rhombohedral CaPd(BO<sub>3</sub>)<sub>2</sub> in R-3, hole transport by r2SCAN + spin-orbit coupling => maximum power factor divided by relaxation time at 300 K 30 ×10¹⁰ W/(m K² s), maximum power factor divided by relaxation time at 600 K 41 ×10¹⁰ W/(m K² s), maximum power factor divided by relaxation time at 900 K 46 ×10¹⁰ W/(m K² s)